First-principles data

compound	case	functional	remark	result
a-SiO2 slab with 4.1 surface OH per nm²	tris(cyclopentadienyl)lanthanum adsorbed on a full inhibitor layer of (dimethylamino)trimethylsilane (bound by SiMe3(NMe2) + H* → SiC3H9* + C2H7N; 2.8 per nm²), 1.45 nm² cell	r2SCAN+rVV10	not checked against measurements; one patch of a glass that a learned potential made; the slab has a lower form	E_ads of the molecule (negative = bound) -0.86 eV
bare Cu(111)	reaction AlHMe2 → AlHMe* + Me* (AlHMe2 = hydridodimethylaluminium) at a full inhibitor layer of aniline (bound by aniline → C6H6N* + ½ H2; 5.4 per nm²), 1.48 nm² cell	rev-vdW-DF2//r2SCAN+rVV10	not checked against measurements; an inhibitor lifts off the surface, over an unknown barrier; from a constrained structure, not a true saddle; includes a rearrangement of the surface; other bonds change too; the inhibitors move aside, over an unknown barrier; the top may be a constrained point on the way into the layer	energy of the transition state with respect to the separated reactants 0.39 eV; inhibitor-induced shift in transition-state energy (inhibited minus uninhibited surface, each at its best site) 1.24 eV